Formula & Symmetry & Theory & Result \\
\hline
SiOS & I-43m & r2SCAN, at 300 K with vibrations & volume at 300 K with vibrations by r2SCAN 24.92 Å³ per atom \\
YBiMgGeO6 & P21 & HSE & calculated band gap 4.80 eV \\
KNaLiAs & P6₃mc & HSE & lattice thermal conductivity along a at 300 K by the Boltzmann equation in HSE06 2.00 W/(m K); lattice thermal conductivity along b at 300 K by the Boltzmann equation in HSE06 2.00 W/(m K); lattice thermal conductivity along c at 300 K by the Boltzmann equation in HSE06 0.90 W/(m K); free path beyond which half of the heat is carried at 300 K by the Boltzmann equation in HSE06 16.3 nm; mean lattice thermal conductivity with one isotope of each element at 300 K by the Boltzmann equation in HSE06 1.65 W/(m K); share of the heat-carrying phonons' scattering that is by four-phonon collisions at 300 K by the Boltzmann equation in HSE06 12.3 % \\
TlNi₃ScHf₃Te₈ & P3m1 & r²SCAN & formation energy -0.84 eV/atom \\